First-principles data

With PBEsol+DMFT, we obtain for a neutral Ti-on-Cu antisite in Ti4MnCu [P4/mmm] (24-atom cell) a largest long-lived d-shell local moment in the paramagnetic state of 0.906 μB and a largest unscreened (instantaneous) d-shell local moment of 1.894 μB.
With PBEsol+DMFT, we obtain for an Ag_Cu center in MgMnCu2S4 [I-42m] (1 in 8) a largest long-lived d-shell local moment in the paramagnetic state of 3.236 μB and a largest unscreened (instantaneous) d-shell local moment of 3.509 μB.
Calculations on Cu3Au-type Mn3Ge with PBEsol+DMFT yield a largest long-lived d-shell local moment in the paramagnetic state of 2.834 μB and a largest unscreened (instantaneous) d-shell local moment of 3.198 μB.
With PBEsol+DMFT, we obtain for the (11-20) La2NiCuO6 surface [R-3] (5.4 Å film) a largest long-lived d-shell local moment in the paramagnetic state of 0.893 μB, a largest unscreened (instantaneous) d-shell local moment of 1.360 μB and a mass enhancement m*/m of 3.696.
Calculations on HfTa4Nb2C7 [C2/m] with PBEsol+DMFT yield a largest long-lived d-shell local moment in the paramagnetic state of 0.067 μB and a largest unscreened (instantaneous) d-shell local moment of 1.658 μB.
With PBEsol+DMFT, we obtain for CaMnRuGe2 [I-4m2] a largest long-lived d-shell local moment in the paramagnetic state of 2.737 μB and a largest unscreened (instantaneous) d-shell local moment of 3.087 μB.
With PBEsol+DMFT, we obtain for a neutral Ni vacancy (site 2 of 3) in Y2Ni4AuAs3 [P-4m2] (30-atom cell) a largest long-lived d-shell local moment in the paramagnetic state of 0.075 μB and a largest unscreened (instantaneous) d-shell local moment of 0.990 μB.
Calculations on an Ag_Au center in MnPd9Au2 [P4/mmm] (1 in 4) with PBEsol+DMFT yield a largest long-lived d-shell local moment in the paramagnetic state of 3.995 μB and a largest unscreened (instantaneous) d-shell local moment of 4.073 μB.